Simulation summary

## anatase cell of 12 TiO2 units with 4 of its Ti sites occupied by V and 1 left vacant, energetically most favorable arrangement found, stress-free cell (P1), referred to ideal anatase axes with a ≤ b, mechanically clamped single-domain response at 0 K
DFT (PBEsol) results
remark: the same calculation in r2SCAN+rVV10 missed its lab check; the cell is polar, so this may be a frozen ferroelectric's response
permittivity between fields of ±1 MV/cm (along a): 69.1
polarization induced by 1 MV/cm (along a, in the stiffer sense): 5.51 μC/cm²
energy density stored at 1 MV/cm (along a, in the stiffer sense): 2.56 J/cm³
polarization induced by 1 MV/cm (along a, in the softer sense): 6.54 μC/cm²
energy density stored at 1 MV/cm (along a, in the softer sense): 3.07 J/cm³